At the r2SCAN with HSE06 band edges level, an Al-for-Ge substitution in orthorhombic SnGe3O8 (space group Immm) (crystallographic site 4f, (x, y, z) = (0.25, 0.5, 0)) (remark: further charges may be stable) shows a ZPL energy for electron capture by the 0 charge state of 2.41 eV, a lattice relaxation energy for electron capture by the 0 charge state of 1.11 eV, a mean phonon energy E_ph for capture of an electron by the 0 charge state of 62 meV, a S (Huang–Rhys, lower bound) for e⁻ capture at q = 0 of 18.0, a classical activation energy for non-radiative electron capture by a centre of charge 0 of 0.38 eV and an emission peak energy for radiative electron capture in charge state 0 of 1.30 eV.

According to HSE06, the (01-12) surface plane of rhombohedral Ag3MnSc3S8 (space group R-3m) (terminated by AgMnScS3 (out of AgMnScS4) over S, from the bulk band edges) has an electron affinity of 5.09 eV.

At the r2SCAN level, the (101) surface plane of tetragonal YCuSb2 (space group P4/nmm) (terminated by Sb over CuSb) shows a direction-averaged surface stress (tensile positive) of 1.5 N/m.

According to DD-RSH-CAM, Zr on Ga's site in ZnInGaO4 (space group R3m) (remark: further charges may be stable) has a (+1/0) level relative to the valence band maximum of 4.44 eV and a (+1/0) level's depth below the conduction band minimum of 0.03 eV.

According to r2SCAN, the (001) surface plane of tetragonal HoOs2Si2 (space group I4/mmm) (terminated by a half layer of Ho over Si) has a surface formation energy of 1.72 J/m2.

At the r2SCAN with HSE06 band edges level, a Pm-for-Li substitution in tetragonal LiGeBO4 (space group I-4) (remark: further charges may be stable) shows a 300 K emission peak width (FWHM) for capture of a VBM hole by the 0 charge state of 0.81 eV.

According to r2SCAN, the (0001) surface plane of hexagonal WAl2 (space group P6_422) (terminated by WAl2 over WAl2) has a surface formation energy of 1.99 J/m2.

At the HSE06 level, the (111) surface plane of half-Heusler ThRhSb (terminated by Sb over Rh, from the bulk band edges) shows an ionization potential (IP) of 5.39 eV.

At the HSE06 level, the (100) surface plane of tetragonal Bi2Cu2O2TeS (space group P4mm) (terminated by BiCuOS over BiCuOTe, from the bulk band edges) shows an ionization potential (IP) of 4.29 eV.

At the r2SCAN level, an excess electron self-trapped as a small polaron in orthorhombic KBi2CuS4 (space group Cmc2_1) (remark: no self-trapped carrier was found) shows a self-trapping energy of 0.00 eV.

According to r2SCAN, Pr3NS3 (space group Pnma) (remark: 4f levels left out) has an energy above the convex hull of 0.0 meV per atom and a ρ of 5.30 g/cm³.

According to HSE06, a Mg-for-Ga substitution complexed with a Ga vacancy in ZB GaAs (remark: Mg_Ga–v_Ga can rearrange into a lower defect) has a M_tot (q = -2) of 0 Bohr magnetons, a M_tot (q = -3) of 1 Bohr magnetons and a M_tot (q = -4) of 0 Bohr magnetons.

According to r2SCAN with HSE06 band edges, interstitial Mg in clinopyroxene MgGeO3 (space group C2/c) (remark: further charges may be stable) has a 300 K emission peak width (FWHM) for capture of a VBM hole by the 0 charge state of 0.75 eV.

According to r2SCAN+rVV10, orthorhombic NbMoS4 (space group Cmm2) has an energy above the convex hull of 19 meV per atom, an energy of cohesion of 5.27 eV atom⁻¹ and a ρ of 4.62 g/cm³.

According to r2SCAN with HSE06 band edges, interstitial Ag in Na4AgF5 (space group Immm) (in the growth that favours it most) has an E_form at the VBM (q = +1) of 1.97 eV and an E_form at the VBM (q = -1) of 7.17 eV.

According to r2SCAN, the (10-1) surface of Ba6Si2O (space group P21/c) (ending in Ba over Ba and Ba, from the bulk band edges) has an electron affinity of 1.89 eV.

According to r2SCAN, the (010) surface of DyCrB4 (space group Pbam) (ending in 2 B over Dy) has a shift of the outer B atoms toward the vacuum, relative to the slab midplane of -0.12 Å.

At the r2SCAN+U level, the (0001) surface plane of rhombohedral Fe2(SO4)3 (terminated by Fe over 3 O, from the bulk band edges) shows an ionization potential (IP) of 9.38 eV.

At the r2SCAN level, the (100) surface of SrPtZn (space group Pnma) (ending in Sr over Zn) shows a direction-averaged surface stress (tensile positive) of 1.4 N/m.

At the r2SCAN level, the (10-11) surface plane of rhombohedral MgIn2N2 (space group R-3m) (terminated by In over N, from the bulk band edges) shows an ionization potential (IP) of 4.44 eV.

At the r2SCAN level, the (101) surface plane of tetragonal CaCu2Ge2 (space group I4/mmm) (terminated by a half layer of Ca over Cu) shows a vacuum work function of 3.30 eV.

At the r2SCAN level, the (10-12) surface of LaPdSbO6 (space group P-31c) (ending in 2 O over 2 O and PdSb) shows a surface formation energy of 1.16 J/m2.

According to r2SCAN+rVV10, the (101) surface of K4Ru2OCl10 (space group I4/mmm) (ending in half a plane of K over 2 Cl) has an occupied surface-state level above the bulk VBM of 0.10 eV, an empty surface state depth below E_C of 0.15 eV and a direction-averaged surface stress (tensile positive) of 0.0 N/m.

According to r2SCAN+U, the (0001) surface plane of rhombohedral Na2Mn3Cl8 (space group R-3m) (terminated by Na over 4 Cl) has a direction-averaged surface stress (tensile positive) of -0.6 N/m.